{"compound": "freestanding (110)-oriented tetragonal Hf₀.₅Zr₀.₅O₂ (P42/nmc) thin film with a thickness of 6 cation layers", "system": "indexed using lattice parameters 3.6, 3.6 and 5.2 Å, Hf planes alternating with Zr planes, 1 exchange(s) of type O → 2 Cl per 26 Å² on each of the two surfaces", "method": "one-shot HSE06 on r2SCAN+rVV10 orbitals and geometries", "remark": "not checked against measurements; the film left that phase as it relaxed, and what it became depends on the search", "slab excess energy over the bulk crystal and isolated HCl and H₂O at 0 K, divided by the combined area of both faces [J m-2]": 0.618, "relative energy ΔE with the bulk m-phase (P21/c) and isolated HCl and H₂O at 0 K as reference states [meV per cation]": 294.6}